Computed values

We ran DFT-r2SCAN on an electron trapped by its own lattice distortion in NH4CsF2 (space group Pnma) and found that its trapping energy is 0.50 eV, its level below conduction band is 6.09 eV and its distortion energy is 5.59 eV.

When an electron trapped by its own lattice distortion in Al4Sb3As (space group P-43m) is calculated with r2SCAN+rVV10 (remark: no self-trapped carrier was found), the trapping energy is 0.00 eV.

We ran DFT-r2SCAN on a self-trapped electron in Ca2CuZn2P3 (space group P63/mmc) (remark: no self-trapped carrier was found) and found that its trapping energy is 0.00 eV.

When a self-trapped electron in Pb3ZrTi2O9 (space group Pmm2) is calculated with DFT-r2SCAN, the trapping energy is 0.26 eV, the level below conduction band is 0.91 eV and the distortion energy is 0.65 eV.

We ran DFT-r2SCAN on a hole trapped by its own lattice distortion in P2Te2O9 (space group Cc) and found that its trapping energy is 0.86 eV, its level above valence band is 2.11 eV, its distortion energy is 1.25 eV and its hopping barrier is 0.39 eV.

We ran DFT-r2SCAN on a hole trapped by its own lattice distortion in Cd5OS4 (space group I-4m2) (remark: no self-trapped carrier was found) and found that its trapping energy is 0.00 eV.

We ran r2SCAN+rVV10 on a self-trapped hole in Sn2P2Se6 (space group P21/c) (remark: no self-trapped carrier was found) and found that its trapping energy is 0.00 eV.

We ran DFT-r2SCAN on an electron trapped by its own lattice distortion in Nb2O2(SO4)3 (space group Pna21) and found that its trapping energy is 0.91 eV, its level below conduction band is 1.92 eV and its distortion energy is 1.01 eV.